Formula, Space group, Case, Method, Result
TiSb₄, #65, -, PBEsol, density of states within about 0.4 eV of the Fermi level 0.739 states/eV per atom; highest zone-centre vibration of the computed cell 203.7 cm⁻¹
BaGa₂O₄, #182, -, PBEsol, energy of formation -2.25 eV/atom
ZrPdNiSn, #216, "niobium-for-zirconium substitution, 1 in 8", SOGGA, density of states within about 0.4 eV of the Fermi level 0.509 states/eV per atom
Cd₃SSeTe(010) slab, #9, 3.8 Å film, EV93, computed band gap 2.04 eV
Ir₆NiGa₅, -, "film, in (001) orientation,, about 13 Å thick ({110} on the underlying cubic axes)", LDA, density of states within about 0.2 eV of the Fermi level 0.671 states/eV per atom; largest spin moment on one atom 0.003 μB
Cs2KRbMg2Cd2Sb4, Fmm2, -, r2SCAN, volume 35.5 Å³/atom
Ca₄PtAu(101) slab, #123, 16.2 Å film, r2SCAN+D3(BJ), computed band gap 0.00 eV
ordered In₀.₈Al₀.₂P₀.₈Sb₀.₂, #119, "arsenic-for-phosphorus substitution (next to 4 In), 1 in 12", PBEsol, substitution energy 0.03 eV
wolframite InTaO4, P2/c, "Ni substituting for Ta, 1 in 4", r2SCAN, net spin moment of the cell 1 μB; largest spin moment on one atom 0.368 μB
LaRhGa(100) slab, #129, 8.6 Å film, HSE06, work function 3.25 eV
ordered Ag₂Al₀.₅Ga₀.₅BS₄, #5, -, PET-OMAD-S (machine-learned potential), shear modulus (Hill average) 21.33 GPa; Young's modulus (Hill average) 58.94 GPa; highest zone-centre vibration of the computed cell 632.7 cm⁻¹; energy of mixing from Ag2GaBS4 and Ag2AlBS4 in the I-4 structure -0.069 meV/atom; Poisson's ratio (Hill average) 0.382; longitudinal speed of sound in a polycrystal 4.927 km/s
Al₂Si₂O₇(010) slab, #14, 9.3 Å film, r2SCAN, ionization energy 8.14 eV
Ga₅N₂As₂Sb(112̄0) slab, #160, 3.7 Å film, PBEsol, surface energy 0.12 J/m2
Ta₃Cr₈Ga, #156, "iron-for-chromium substitution (site 2 of 4), 1 in 24", revTPSS, density of states within about 0.4 eV of the Fermi level 0.823 states/eV per atom
ordered Al₀.₅In₀.₂₅Ga₀.₂₅Te₀.₂₅Se₀.₂₅S₀.₅, #6, -, PBEsol, bulk modulus 28 GPa
Ti₂RhPtCuAgAl₂, #82, -, r2SCAN-L, density of states within about 0.4 eV of the Fermi level 0.573 states/eV per atom